aqueous Si–N cleavage of the Si(NH₂)₂(OH)-NHSiH₃ cluster model of SiN_x with water as the reactant and H₂SO₄ as the promoter (associative route in 1 M pre-associated etchant with 3 extra explicit solvent waters) was studied in ωB97M-V/SMD//B3LYP-D4 (remark: this method missed its lab check), where its electronic energy of the reactant complex relative to the isolated reactants equals -92.5 kJ mol⁻¹, its ΔE‡_el (separated reactants → TS1, Si-O bond formation) equals -96.1 kJ mol⁻¹, its electronic energy of INT1 (adduct) relative to the isolated reactants equals -137.2 kJ mol⁻¹, its electronic energy ΔE of the second TS (transfer of H) measured from the separated reactants equals -136.2 kJ mol⁻¹, its electronic energy ΔE of intermediate 2 (adduct) referenced to the free reactants equals -161.7 kJ mol⁻¹ and its TS3 electronic energy (H transfer, vs. free reactants) equals -137.1 kJ mol⁻¹. Within ωB97M-V/SMD//B3LYP-D4, the aqueous cleavage of the Al-O bond of [Al(H2O)5-OH2]³⁺ by water (H₂O/H₂O exchange in pure water, 3 explicit waters in addition to the reactants) (remark: this method missed its lab check; continuum solvation is poor at so high a charge) is found to have an electronic energy of the reactant complex relative to the isolated reactants of -92.5 kJ mol⁻¹, a ΔE‡ for Al–O cleavage relative to separated reactants of -24.7 kJ mol⁻¹ and an electronic energy of the post-reaction complex with respect to the separated reactants of -91.3 kJ mol⁻¹. hydrolytic Ti–N bond cleavage with H₃O⁺ in acidic aqueous solution (oxidised titanium nitride surface modelled as a Ti(OH)₃-NHTi(OH)₃ cluster) (microsolvated by 3 additional H2O, c(etchant) = 1 mol/L, bond hydrolysis) was studied in ωB97M-V/SMD//B3LYP-D4 (remark: this method missed its lab check; includes the metal's uptake of water; the metal may hold too few waters; forms with a further bridge, which can be much lower, were left out), where its electronic energy of the reactant complex relative to the isolated reactants equals -128.7 kJ mol⁻¹, its ΔE‡ for Ti–N cleavage relative to separated reactants equals -86.0 kJ mol⁻¹ and its electronic energy of the post-reaction complex with respect to the separated reactants equals -170.6 kJ mol⁻¹. the aqueous cleavage of the In-O bond of In(OH)2(H2O)-OGa(OH)2(H2O) (a cluster model of an oxide of In, Ga, Zn or Sn, such as IGZO or ITO) by H3PO4 (1 M etchant, 3 more waters treated explicitly, bond from the metal to the incoming group forms first) was studied in ωB97M-V/SMD//B3LYP-D4 (remark: this method missed its lab check; includes the metal's uptake of water; the metal may hold too few waters; forms with a further bridge, which can be much lower, were left out), where its electronic energy of the reactant complex relative to the isolated reactants equals -169.3 kJ mol⁻¹, its ΔE‡_el (separated reactants → TS1, In-O bond formation) equals -138.2 kJ mol⁻¹, its electronic energy change from the separated reactants to the first intermediate (metal bearing a new group other than water, bond still intact) equals -152.3 kJ mol⁻¹, its ΔE(TS2, 2 H transfers) relative to separated reactants equals -140.1 kJ mol⁻¹, its electronic energy ΔE of intermediate 2 measured from the isolated reactants, with the bond retained and a new non-aqua ligand on the metal equals -183.5 kJ mol⁻¹ and its ΔEel of the In–O bond-breaking transition state TS3 vs. separated reactants equals -123.2 kJ mol⁻¹. Within ωB97M-V/SMD//B3LYP-D4, the aqueous cleavage of the Si-O bond of Si(SiH3)3-OH (a cluster model of silicon) by HF with H3O⁺ (reactants plus 3 explicit H2O, preformed etchant complex conc. 1 M, direct non-adduct route) (remark: this method missed its lab check) is found to have an electronic energy of the reactant complex relative to the isolated reactants of -36.2 kJ mol⁻¹, an electronic energy of the transition state relative to the separated reactants (Si-F forms, Si-O breaks and 3 H transfers) of -12.9 kJ/mol and an electronic energy of the post-reaction complex with respect to the separated reactants of -65.6 kJ mol⁻¹. the Si-H cleavage reaction between F⁻(aq) and the Si(GeH₃)(OH)₂-H cluster model of SiGe (3 additional explicit water molecules, 1 M etchant, associative mechanism) was studied in ωB97M-V/SMD//B3LYP-D4 (remark: this method missed its lab check), where its electronic energy of the reactant complex relative to the isolated reactants equals -57.9 kJ mol⁻¹, its ΔE‡_el (separated reactants → TS1, Si-F bond formation) equals -43.0 kJ mol⁻¹, its electronic energy of INT1 (adduct) relative to the isolated reactants equals -55.0 kJ mol⁻¹, its ΔE_elec of the Si–H bond-breaking transition state TS2 vs. separated reactants equals 9.4 kJ mol⁻¹, its relative electronic energy of the second intermediate (bond cleaved, new group at the center, separated reactants set to zero) equals -6.3 kJ mol⁻¹ and its TS3 electronic energy (H transfer, vs. free reactants) equals 15.0 kJ mol⁻¹. the aqueous cleavage of the Si-Ge bond of SiH2(GeH3)-GeH3 (a cluster model of SiGe) by water (helped by NH3) (3 further explicit waters, etchant at 1 mol/L, direct path with no adduct) was studied in ωB97M-V/SMD//B3LYP-D4 (remark: this method missed its lab check), where its electronic energy of the reactant complex relative to the isolated reactants equals -26.9 kJ mol⁻¹, its electronic energy of the first transition state relative to the separated reactants (Si-O forms, Si-Ge breaks and H transfer) equals 36.1 kJ/mol, its electronic energy change from the separated reactants to the intermediate in which the bond is broken and the central atom bears a new group equals -10.4 kJ mol⁻¹, its electronic energy ΔE of the second TS (transfer of H) measured from the separated reactants equals 12.3 kJ mol⁻¹ and its electronic energy of the post-reaction complex with respect to the separated reactants equals -74.1 kJ mol⁻¹. Within ωB97M-V/SMD//B3LYP-D4, HF₂⁻-mediated Si–O bond scission in aqueous Si(OH)₃-OGa(OH)₂(H₂O) (a molecular model of gallium silicate) (3 additional explicit water molecules, 1 M etchant, associative mechanism) (remark: this method missed its lab check; includes the metal's uptake of water; the metal may hold too few waters; forms with a further bridge, which can be much lower, were left out) is found to have an electronic energy of the reactant complex relative to the isolated reactants of -91.4 kJ mol⁻¹, a ΔE‡_el (separated reactants → TS1, Si-F bond formation) of -60.5 kJ mol⁻¹, an electronic energy of INT1 (adduct) relative to the isolated reactants of -62.4 kJ mol⁻¹, a ΔE(TS2, 2 H transfers) relative to separated reactants of -43.5 kJ mol⁻¹, an electronic energy ΔE of intermediate 2 (adduct) referenced to the free reactants of -89.0 kJ mol⁻¹ and a ΔEel of the Si–O bond-breaking transition state TS3 vs. separated reactants of -73.9 kJ mol⁻¹. the aqueous cleavage of the Si-O bond of Si(OSiH3)2Cl-OSiH3 (a cluster model of SiO2) by OH⁻ (3 further explicit waters, etchant at 1 mol/L, associative path) was studied in ωB97M-V/SMD//B3LYP-D4 (remark: this method missed its lab check), where its electronic energy of the reactant complex relative to the isolated reactants equals -29.5 kJ mol⁻¹, its electronic energy of the first transition state (Si–O bond formation with hydrogen transfer) with respect to the isolated reactants equals -15.5 kJ mol⁻¹, its electronic energy of INT (adduct) relative to infinitely separated reactants equals -100.6 kJ mol⁻¹, its ΔE(TS2, Si–O cleavage + H transfer) vs. separated reactants equals -63.0 kJ mol⁻¹ and its electronic energy of the post-reaction complex with respect to the separated reactants equals -94.4 kJ mol⁻¹. the cleavage of the Si–Si bond in the Si cluster model Si(OH)₃-SiH₃ by aqueous HF₂⁻ (no further explicit waters, etchant at 1 mol/L, associative path) was studied in ωB97M-V/SMD//B3LYP-D4 (remark: this method missed its lab check; with so few waters the separated reactants lie too high, so the etchant seems too reactive), where its electronic energy of the reactant complex relative to the isolated reactants equals -46.8 kJ mol⁻¹, its ΔE‡_el (separated reactants → TS1, Si-F bond formation) equals -24.1 kJ mol⁻¹, its electronic energy of INT (adduct) relative to infinitely separated reactants equals -40.8 kJ mol⁻¹, its electronic energy of the second transition state relative to the separated reactants (Si-Si breaks and 2 H transfers) equals -2.6 kJ/mol and its electronic energy of the post-reaction complex with respect to the separated reactants equals -138.5 kJ mol⁻¹. Within ωB97M-V/SMD//B3LYP-D4, the Si(NH₂)₃-NHSiH₃ + HCl reaction in water (Si–N bond breaking, silicon nitride cluster model) (associative route in 1 M pre-associated etchant with 3 extra explicit solvent waters) (remark: this method missed its lab check) is found to have an electronic energy of the reactant complex relative to the isolated reactants of -92.5 kJ mol⁻¹, a ΔE‡_el (separated reactants → TS1, Si-Cl bond formation) of -33.9 kJ mol⁻¹, an electronic energy of INT (adduct) relative to infinitely separated reactants of -42.4 kJ mol⁻¹, a ΔE_elec of the Si–N bond-breaking transition state TS2 vs. separated reactants of -22.5 kJ mol⁻¹ and an electronic energy of the post-reaction complex with respect to the separated reactants of -103.9 kJ mol⁻¹. the cleavage of the Si-N bond in Si(OH)₃-NH₂ (a Si3N4 model cluster) by aqueous F⁻ (no further explicit waters, etchant at 1 mol/L, associative path) was studied in ωB97M-V/SMD//B3LYP-D4 (remark: this method missed its lab check; with so few waters the separated reactants lie too high, so the etchant seems too reactive), where its electronic energy of the reactant complex relative to the isolated reactants equals -53.7 kJ mol⁻¹, its ΔE‡_el (separated reactants → TS1, Si-F bond formation) equals -18.0 kJ mol⁻¹, its electronic energy of INT (adduct) relative to infinitely separated reactants equals -65.8 kJ mol⁻¹, its ΔE_elec of the Si–N bond-breaking transition state TS2 vs. separated reactants equals -52.6 kJ mol⁻¹ and its electronic energy of the post-reaction complex with respect to the separated reactants equals -98.9 kJ mol⁻¹. aqueous-phase scission of the boron–oxygen bond in B(OH)₂-OB(OH)₂ (a molecular model for B₂O₃) by H₃PO₄ (3 additional explicit water molecules, 1 M etchant, associative mechanism) was studied in ωB97M-V/SMD//B3LYP-D4 (remark: this method missed its lab check), where its electronic energy of the reactant complex relative to the isolated reactants equals -40.0 kJ mol⁻¹, its ΔE‡_el (separated reactants → TS1, B-O bond formation) equals -22.5 kJ mol⁻¹, its electronic energy of INT1 (adduct) relative to the isolated reactants equals -32.5 kJ mol⁻¹, its electronic energy ΔE of the second TS (transfer of H) measured from the separated reactants equals -19.7 kJ mol⁻¹, its electronic energy ΔE of intermediate 2 (adduct) referenced to the free reactants equals -24.0 kJ mol⁻¹ and its ΔEel of the B–O bond-breaking transition state TS3 vs. separated reactants equals -21.9 kJ mol⁻¹. Within ωB97M-V/SMD//B3LYP-D4, the aqueous-phase oxidation of Si(GeH₃)F₂-GeH₃ (a model cluster for SiGe) with H₂O₂ at the Si-Ge bond (microsolvated by 3 additional H2O, c(etchant) = 1 mol/L, oxidation in multiple steps) (remark: this method missed its lab check) is found to have an electronic energy of the reactant complex relative to the isolated reactants of -26.9 kJ mol⁻¹, an electronic energy of the first transition state (Si–O bond formation with hydrogen transfer) with respect to the isolated reactants of -14.1 kJ mol⁻¹, an electronic energy of INT (adduct) relative to infinitely separated reactants of -18.7 kJ mol⁻¹, an electronic energy of the second transition state relative to the separated reactants (Ge-O forms, Si-Ge breaks, O-O breaks and 2 H transfers) of 18.5 kJ/mol and an electronic energy of the post-reaction complex with respect to the separated reactants of -511.4 kJ mol⁻¹. the aqueous cleavage of the Ge-H bond of GeH(GeH3)2-H (a cluster model of germanium) by water (helped by HF) (direct mechanism with no adduct intermediate, 3 additional explicit waters, etchant concentration 1 mol/L) was studied in ωB97M-V/SMD//B3LYP-D4 (remark: this method missed its lab check), where its electronic energy of the reactant complex relative to the isolated reactants equals -29.0 kJ mol⁻¹, its electronic energy of the transition state relative to the separated reactants (Ge-O forms, Ge-H breaks and H transfer) equals 95.5 kJ/mol and its electronic energy of the post-reaction complex with respect to the separated reactants equals -8.2 kJ mol⁻¹. Within ωB97M-V/SMD//B3LYP-D4, the aqueous cleavage of the Y-O bond of YCl2(H2O)-OY(OH)2(H2O) (a cluster model of Y2O3) by H3PO4 (3 further explicit waters, etchant at 1 mol/L, a path on which the metal first binds the new group) (remark: this method missed its lab check; includes the metal's uptake of water; the metal may hold too few waters; forms with a further bridge, which can be much lower, were left out) is found to have an electronic energy of the reactant complex relative to the isolated reactants of -217.2 kJ mol⁻¹, a ΔE‡_el (separated reactants → TS1, Y-O bond formation) of -210.9 kJ mol⁻¹, an electronic energy change from the separated reactants to the first intermediate (metal bearing a new group other than water, bond still intact) of -281.8 kJ mol⁻¹, an electronic energy ΔE of the second TS (transfer of H) measured from the separated reactants of -236.5 kJ mol⁻¹, an electronic energy ΔE of intermediate 2 measured from the isolated reactants, with the bond retained and a new non-aqua ligand on the metal of -245.6 kJ mol⁻¹ and a ΔEel of the Y–O bond-breaking transition state TS3 vs. separated reactants of -230.1 kJ mol⁻¹. the aqueous cleavage of the Si-N bond of Si(OH)3-N(SiH3)2 (a cluster model of silicon nitride) by water (helped by NH4⁺) (3 additional explicit water molecules, 1 M etchant, associative mechanism) was studied in ωB97M-V/SMD//B3LYP-D4 (remark: this method missed its lab check), where its electronic energy of the reactant complex relative to the isolated reactants equals -52.5 kJ mol⁻¹, its electronic energy of the first transition state (Si–O bond formation with hydrogen transfer) with respect to the isolated reactants equals 33.2 kJ mol⁻¹, its electronic energy of INT (adduct) relative to infinitely separated reactants equals 24.8 kJ mol⁻¹, its electronic energy change from the separated reactants to the second transition state, in which the Si–N bond is cleaved and 2 H transfers take place equals 27.4 kJ mol⁻¹ and its electronic energy of the post-reaction complex with respect to the separated reactants equals -63.9 kJ mol⁻¹. hydrolytic cleavage of the silicon–oxygen bond of the SiO₂ model compound Si(OH)F₂-OSiH₃ by H₃O⁺ in aqueous acid (3 additional explicit water molecules, 1 M etchant, associative mechanism) was studied in ωB97M-V/SMD//B3LYP-D4 (remark: this method missed its lab check; probably too high, as the hydronium must stay beside the bond), where its electronic energy of the reactant complex relative to the isolated reactants equals -29.3 kJ mol⁻¹, its ΔE‡_el (separated reactants → TS1, Si-O bond formation) equals -15.3 kJ mol⁻¹, its electronic energy of INT1 (adduct) relative to the isolated reactants equals -20.0 kJ mol⁻¹, its electronic energy ΔE of the second TS (transfer of H) measured from the separated reactants equals 8.4 kJ mol⁻¹, its electronic energy ΔE of intermediate 2 (adduct) referenced to the free reactants equals 3.6 kJ mol⁻¹ and its TS3 electronic energy (H transfer, vs. free reactants) equals 5.3 kJ mol⁻¹. Within ωB97M-V/SMD//B3LYP-D4, hydrolysis of SiH₂(GeH₃)–GeH₃ (a cluster mimicking SiGe) at the Si–Ge bond promoted by H₃PO₄(aq) (direct mechanism with no adduct intermediate, 3 additional explicit waters, etchant concentration 1 mol/L) (remark: this method missed its lab check) is found to have an electronic energy of the reactant complex relative to the isolated reactants of -27.5 kJ mol⁻¹, an electronic energy of the first transition state relative to the separated reactants (Si-O forms and Si-Ge breaks) of 87.7 kJ/mol, a ΔE(TS2, 3 H transfers) relative to separated reactants of 89.4 kJ mol⁻¹ and an electronic energy of the post-reaction complex with respect to the separated reactants of -65.1 kJ mol⁻¹. HCl-induced Si–O bond scission in Si(OSiH₃)₂(CH₃)–OSiH₃ (low-k OSG cluster model) in water (reactants plus 3 explicit H2O, preformed etchant complex conc. 1 M, direct non-adduct route) was studied in ωB97M-V/SMD//B3LYP-D4 (remark: this method missed its lab check), where its electronic energy of the reactant complex relative to the isolated reactants equals -25.6 kJ mol⁻¹, its electronic energy of the transition state relative to the separated reactants (Si-Cl forms, Si-O breaks and 2 H transfers) equals 31.4 kJ/mol and its electronic energy of the post-reaction complex with respect to the separated reactants equals 16.8 kJ mol⁻¹. the cleavage of the Si-N bond in Si(NH₂)₂(OH)-N(SiH₃)₂ (a Si3N4 model cluster) by aqueous F⁻ (3 additional explicit water molecules, 1 M etchant, associative mechanism) was studied in ωB97M-V/SMD//B3LYP-D4 (remark: this method missed its lab check), where its electronic energy of the reactant complex relative to the isolated reactants equals -52.7 kJ mol⁻¹, its ΔE‡_el (separated reactants → TS1, Si-F bond formation) equals -26.7 kJ mol⁻¹, its electronic energy of INT (adduct) relative to infinitely separated reactants equals -53.8 kJ mol⁻¹, its ΔE_elec of the Si–N bond-breaking transition state TS2 vs. separated reactants equals 10.4 kJ mol⁻¹ and its electronic energy of the post-reaction complex with respect to the separated reactants equals -56.0 kJ mol⁻¹. the aqueous cleavage of the Si-H bond of Si-H on the dimer of a nine-atom cage cut from Si(100) and capped with H (a cluster model of silicon) by F⁻ (3 further explicit waters, etchant at 1 mol/L, associative path) was studied in ωB97M-V/SMD//B3LYP-D4 (remark: this method missed its lab check), where its electronic energy of the reactant complex relative to the isolated reactants equals -23.8 kJ mol⁻¹, its relative electronic energy of TS1 (Si–O formation and 2 H transfers, separated reactants taken as zero) equals 47.8 kJ mol⁻¹, its electronic energy of INT1 (adduct) relative to the isolated reactants equals 31.7 kJ mol⁻¹, its electronic energy of the second transition state relative to the separated reactants (Si-F forms, Si-O breaks and 3 H transfers) equals 82.6 kJ/mol, its electronic energy ΔE of intermediate 2 (adduct) referenced to the free reactants equals -12.8 kJ mol⁻¹ and its electronic energy of the third transition state relative to the separated reactants (Si-H breaks and H transfer) equals 90.3 kJ/mol. Within ωB97M-V/SMD//B3LYP-D4, the wet-chemical oxidation of the Ge-Si bond in SiGe (GeH₂(SiH₃)-SiH₃ cluster) by F⁻-containing aqueous H₂O₂ (3 more explicit waters, c(etchant) = 1 mol/L, etchant preassembled, oxidation in multiple steps) (remark: this method missed its lab check) is found to have an electronic energy of the reactant complex relative to the isolated reactants of -21.1 kJ mol⁻¹, a ΔE‡_el (separated reactants → TS1, Si-F bond formation) of -5.0 kJ mol⁻¹, an electronic energy of the first intermediate relative to the separated reactants (with the bond whole) of -8.0 kJ/mol, a ΔE_elec of the Ge–Si bond-breaking transition state TS2 vs. separated reactants of 9.5 kJ mol⁻¹, an electronic energy of the second intermediate relative to the separated reactants (with the bond broken and nothing in its place) of 5.2 kJ/mol and an electronic energy of the third intermediate relative to the separated reactants (with the bond broken and nothing in its place) of -4.7 kJ/mol. Within ωB97M-V/SMD//B3LYP-D4, B–F bond cleavage in [BF₃–F]⁻ via acid hydrolysis with aqueous H₃O⁺ (direct mechanism with no adduct intermediate, 3 additional explicit waters, etchant concentration 1 mol/L) (remark: this method missed its lab check) is found to have an electronic energy of the reactant complex relative to the isolated reactants of -37.8 kJ mol⁻¹, an electronic energy of the transition state relative to the separated reactants (B-O forms, B-F breaks and 2 H transfers) of 75.3 kJ/mol and an electronic energy of the post-reaction complex with respect to the separated reactants of -9.6 kJ mol⁻¹.